First-principles data

| Crystal | System | Method | Remark | Cell length a [Å] | Lattice constant c [Å] |
|---|---|---|---|---|---|
| wurtzite GaN with 8.33% Zn and 4.17% Nb on the cation sublattice | zero pressure, one Ga<sub>42</sub>Zn<sub>4</sub>Nb<sub>2</sub>N<sub>48</sub> SQS | PBEsol | not checked against measurements | 3.199 | 5.201 |
| wurtzite AlN with 6.25% Mg and 2.08% W on the cation sublattice | zero pressure, one Al<sub>44</sub>Mg<sub>3</sub>WN<sub>48</sub> SQS | r2SCAN+rVV10 | not checked against measurements | 3.129 | 4.986 |